Computed values

formula & space group & method & ΔH_mix relative to Pb5Sn3S8 (Pmm2) and Cd5Sn3S8 (Pmm2) [meV atom⁻¹] \\
\hline
Cd2Pb3Sn3S8 & Pmm2 & PBEsol & 18.12 \\